Computed values

B3LYP-D4/C-PCM with no outer waters predicts that [MoO₃F₂(H₂O)]2− in water (dist. oct., spin mult. 1) has a r(Mo–F) of 2.068 Å, a shortest bond length from Mo to oxo of 1.743 Å, a longest bond length from Mo to oxo of 1.756 Å and a d(Mo–OH2) of 2.530 Å. B3LYP-D4/C-PCM with no outer waters predicts that MoF₂(H₂O)₄⁺ (aq) (octahedrally coordinated, quartet spin state) has a r(Mo–F) of 1.988 Å, a shortest bond distance between molybdenum and an aqua ligand of 2.171 Å and a d_max(Mo–OH2) of 2.200 Å.